[PBE+D3(BJ)] wurtzite gallium phosphide [P6_3mc, hexagonal], (11-20) in-plane biaxial strain of +4.5%: ΔE vs. the undeformed cell = 44.61 meV/atom, ⟨σ_∥⟩ (tension positive) = 7.317 GPa
[MACE-MPA-0 (machine-learned potential)] HfZr2TiO8 [C222, orthorhombic], -1% [100] uniaxial strain: ΔE vs. the undeformed cell = 0.553 meV/atom, uniaxial stress (tension positive) = -1.266 GPa